Ag2Ga2S3Te [C2], +1.5% biaxial strain in the (001) plane by HSE06 => lowest optical phonon frequency at Γ (imaginary shown as negative) 36.86 1/cm